Calculated properties

amorphous SiO2 with 4.1 OH per nm², band of the bend of OH bonded to Si (mixed with the torsion of OH bonded to Si; the 3rd highest in wavenumber of 3 such; one mode per cell) at the reacting site after the step O-H* + SiMe2(NMe2)2 → O-SiMe(NMe2)2* + CH4, 1.5 nm² cell | r2SCAN+rVV10 (remark: not checked against measurements; one small patch, and a learned potential made the glass; the product may have lower forms) | IR intensity per cell with the field normal to the surface 4.6 km/mol
Si(100)-(2×1), with one OH and one H on each dimer, and every OH on the same side of the row, band of the antisymmetric C-H stretch of CH3 bonded to Si (6 modes per cell) at the reacting site after the step O-H* + SiMe3(NMe2) → O-SiMe3* + HNMe2, 1.2 nm² cell | r2SCAN+rVV10 (remark: not checked against measurements; this method's intensities are noisy on Si and Ge, and weak ones by twofold or more; the product may have lower forms) | IR intensity per cell with the field normal to the surface 19 km/mol